DFT results

At the GGA-PBEsol level, monoclinic Ge3HfO8 (C2/m) shows a mean bond length between the Ge site and its 6 nearest neighbours of 1.919 Å.